First-principles data

C2F6Te [P21/m] / rev-vdW-DF2 / theoretical density: 3.299 g/cc / mean nearest-neighbour distance: 1.563 angstrom / lattice parameter along the a axis: 5.868 angstrom / cell length b: 7.610 angstrom / length of lattice vector c: 6.060 angstrom / lattice angle β of the conventional cell: 98.84 °
BeCaTe2 [I-42d] / hybrid DFT (HSE06) / theoretical density: 4.388 g/cc / mean nearest-neighbour distance: 2.612 angstrom / lattice parameter along the a axis: 7.060 angstrom / length of lattice vector c: 9.239 angstrom / average distance from the Ca site to its 4 nearest neighbors: 3.121 angstrom
TaCoRu [P63/mmc] / DFT (r2SCAN) / theoretical density: 13.88 g/cc / mean nearest-neighbour distance: 2.506 angstrom / lattice parameter along the a axis: 4.223 angstrom / length of lattice vector c: 5.282 angstrom / average distance from the Ru site to its 12 nearest neighbors: 2.751 angstrom
CaNiO2 [Pmmn], at 2 GPa / DFT (r2SCAN) / theoretical density: 4.907 g/cc / mean nearest-neighbour distance: 2.132 angstrom / average distance from the Ni site to its 2 nearest neighbors: 2.059 angstrom
KCd2BO3F2 [R32] / DFT (PBEsol) / theoretical density: 3.378 g/cc / mean nearest-neighbour distance: 1.882 angstrom / lattice parameter along the a axis: 5.168 angstrom / average distance from the Cd site to its 4 nearest neighbors: 2.142 angstrom
Na2MgI4 [Cmmm] / DFT (PBEsol) / theoretical density: 3.845 g/cc / mean nearest-neighbour distance: 3.002 angstrom / lattice parameter along the a axis: 9.198 angstrom / cell length b: 12.63 angstrom / length of lattice vector c: 4.297 angstrom / average distance from the Na site to its 6 nearest neighbors: 3.160 angstrom
Pb2SnMg2Se5 [I4mm] / DFT (r2SCAN) / theoretical density: 6.200 g/cc / mean nearest-neighbour distance: 2.758 angstrom / lattice parameter along the a axis: 4.209 angstrom / length of lattice vector c: 29.53 angstrom / average distance from the Mg site to its 6 nearest neighbors: 2.901 angstrom
YPdAs2 [P4/nmm] / DFT (PBEsol) / theoretical density: 7.576 g/cc / mean nearest-neighbour distance: 2.728 angstrom / lattice parameter along the a axis: 3.999 angstrom / length of lattice vector c: 9.461 angstrom / average distance from the Y site to its 12 nearest neighbors: 3.055 angstrom
SnPt2SeS2 [C2/m] / DFT (r2SCAN) / theoretical density: 8.536 g/cc / mean nearest-neighbour distance: 2.454 angstrom / lattice parameter along the a axis: 13.67 angstrom / cell length b: 7.078 angstrom / length of lattice vector c: 5.272 angstrom / lattice angle β of the conventional cell: 95.83 °
CsRbPtH4 [I-4m2] / hybrid DFT (HSE06) / theoretical density: 4.271 g/cc / mean nearest-neighbour distance: 2.062 angstrom / lattice parameter along the a axis: 6.201 angstrom / length of lattice vector c: 8.443 angstrom / average distance from the Pt site to its 4 nearest neighbors: 1.650 angstrom
Cd2Ga2Sn3 [P-1] / DFT (PBEsol) / theoretical density: 7.208 g/cc / mean nearest-neighbour distance: 2.903 angstrom / lattice parameter along the a axis: 4.058 angstrom / cell length b: 6.923 angstrom / length of lattice vector c: 7.005 angstrom / average distance from the Cd site to its 9 nearest neighbors: 3.075 angstrom
Fe3Al4 [C2/m] / DFT (r2SCAN) / theoretical density: 4.711 g/cc / mean nearest-neighbour distance: 2.462 angstrom / lattice parameter along the a axis: 8.754 angstrom / cell length b: 4.046 angstrom / length of lattice vector c: 5.848 angstrom / lattice angle β of the conventional cell: 110.3 °